| formula | space group | system | functional | remark | result |
|---|---|---|---|---|---|
| ordered Hf0.5Zr0.5O2 | Pc | Y substitutional on Zr next to an O vacancy defect, O site, 1 Hf + 2 Zr neighbours at a mean 2.11 Å, net moment 1 μB at charge -2 and 0 μB at charge -3 | DD-r2SCAN | one charge is never the lowest (negative U); the pair isn't bound at some charges | ε(2-/3-) − Ev 5.70 eV; Ec − ε(2-/3-) 0.63 eV |
| Ru(0001), with a quarter layer of O in hcp hollows (2×2) | - | band of the C-C stretch of CH bonded to two C and Ru (mixed with the bend of CH bonded to two C and Ru; the 2nd highest in wavenumber of 4 such; 2 modes per cell) at the reacting site after the step RuCp2 → Ru(C5H5)* + C5H5*, 1.0 nm² cell | PBEsol | not checked against measurements; the product may have lower forms | surface-normal component of the infrared intensity per cell 0.0 km/mol |
| an N vacancy near the interface of Al2SiO5 on GaN(0001) | - | 3.5 Å into the GaN from interface 2, the N face, (000-1), of GaN against Al2SiO5, at a site bonded to 4 Ga | HSE06 | one site in one model; one charge is only metastable; this method missed its lab check | ε(+1/0) − E_VBM, GaN 3.41 eV; EC − Et (+1/0, GaN) -0.19 eV; thermodynamic charge-state transition energy (+1/0) measured from the valence band top of amorphous Al2SiO5 4.35 eV; conduction band minimum of amorphous Al2SiO5 minus the (+1/0) charge transition level 1.36 eV; ε(+1/-1) − E_VBM, GaN 3.26 eV; EC − Et (+1/-1, GaN) -0.05 eV |
| amorphous SiO2 bearing 2.1 trimethylsiloxy groups and 2.1 OH groups per nm² | - | etch step (*O)3Si(OH) + HF(g) + NH3(g) → (*O)3SiF + H2O(g) + NH3(g) (HF replacing OH, with NH3 as the proton's relay), at the Si atom initially coordinated to four O atoms at 1.60, 1.61, 1.62 and 1.65 Å, breaking the 1.62 Å bond, 1.45 nm² supercell | transition-state theory on HSE06-D3(BJ)//r2SCAN+rVV10 | r2SCAN+rVV10 missed its lab check on barriers; a proton is already shared or passed in the adsorbed state; one patch of a glass that a learned potential made; one site of one small amorphous model; the products lie above the transition state | log₁₀ of the surface reaction rate constant k (s⁻¹) from the adsorbed state at 25 °C -5.6; log₁₀ of the surface reaction rate constant k (s⁻¹) from the adsorbed state at 250 °C 2.2; log₁₀ of the surface reaction rate constant k (s⁻¹) from the adsorbed state at 600 °C 6.4 |
| ordered AlSb0.75As0.25 | P-43m | O substitutional on As, chemically ordered alloy, elemental reservoirs (Δμi = 0 for all species) | HSE06 | not checked against measurements | defect formation energy at mid-gap -0.76 eV; lowest-formation-energy charge state at midgap 1 e; defect formation energy at the valence band maximum (q = +1) -1.47 eV; defect formation energy at the valence band maximum (q = -1) 0.11 eV |
| bare Cu(100) | - | O atom (bonded to O, and to 2 Cu of the surface; one of 2 alike) of intact adsorbed O3, coverage 0.99 per nm² | r2SCAN on r2SCAN+rVV10 geometries | at best metastable, as a reacted form is lower | ground-state Bader charge of O -0.56 e; net Bader charge of the core-ionized oxygen atom, core-hole charge included -0.39 e; ΔN_Bader of the adsorbate (core-hole state minus ground state, overestimates charge transfer) 0.70 |
| α-Al2O3 | R-3c | C substitutional on O, charge state +4 | r2SCAN | metastable, as the same atoms form a lower defect | QTAIM charge of a single O atom 1.7 Å away from the defect centre -1.42 e; QTAIM charge of a single O atom 1.9 Å away from the defect centre -1.42 e; QTAIM charge of a single Al atom 2.0 Å away from the defect centre 2.48 e; QTAIM charge of a single Al atom 2.1 Å away from the defect centre 2.49 e; QTAIM charge of a single Al atom 2.2 Å away from the defect centre 2.49 e; QTAIM charge of a single O atom 2.3 Å away from the defect centre -1.62 e |
| reaction Sc(MeCp)3* → Sc(MeCp)2* + (MeCp)* on Al/Sc-terminated Al3Sc(111) precovered with 2.5 CH3CH(CH2)CH3 per nm² | - | lateral cell area: 2.03 nm² | harmonic transition-state theory on r2SCAN+rVV10//rev-vdW-DF2 | the same calculation in rev-vdW-DF2 missed its lab check on clean surfaces' barriers; the barrier may be too high, as the path starts above the reactants' lowest state; only an estimate, as no saddle converged; may be too fast, as any rise to the separated fragments isn't counted | decadic logarithm of the forward rate coefficient in s⁻¹ at 200 °C -2.0; decadic logarithm of the forward rate coefficient in s⁻¹ at 300 °C 0.6; decadic logarithm of the forward rate coefficient in s⁻¹ at 400 °C 2.3 |
| MoSi2(110) surface step PH2(a) → PH(a) + H(a) (tetragonal phase, Mo/Si-terminated) | - | - | rev-vdW-DF2 | not checked against measurements | ΔrE for separately adsorbed species -0.28 eV |
| amorphous In-Zn-O with In:Zn = 1:1 | - | O atom (bonded to 3 In and 1 Zn at 1.98 to 2.27 Å), defect-free, melt-quenched sample 7 | r2SCAN | such values missed their lab check; a learned potential made the glass | C_Q (e²qQ/h) of ¹⁷O -2.52 MHz; asymmetry ηQ of the quadrupole coupling tensor 0.85 |
| monoclinic HfO2 | P2_1/c | Mg substitutional on Hf next to a Zr substitutional on Hf, charge -1, spin 1/2, about C1 symmetry, nucleus: Zr with 7 O at 1.97 to 2.32 Å, part of the defect, 4.33 Å from the atom with the most spin | HSE06 | this charge is never the stable one; the isotropic part lacks core polarization | anisotropic component (A∥ − A_iso)/2 of the ⁹¹Zr hyperfine tensor -0.15 MHz |
| In-Ga-Zn oxide (amorphous, 1:3:2 metal atomic ratio) | - | O atom (neighbours Ga at 1.84 Å (which has 3 O), Ga at 1.88 Å (4 O), Zn at 2.02 Å (4 O); 3.26 Å from the defect) at an O vacancy with one H 3.9 Å away (charge 0; as H on metal; the missing O was bonded to 2 Ga and 1 Zn; the metals nearest to the vacant site are Zn at 1.4 Å, Ga at 1.9 Å, Ga at 2.3 Å, Zn at 3.1 Å and Zn at 3.7 Å) | r2SCAN | a learned potential made the glass; this form is never the stable one in HSE06 | s-orbital spin population in the atom's PAW sphere 0.004 electrons; p-electron spin moment of the atom within its PAW sphere 0.053 electrons |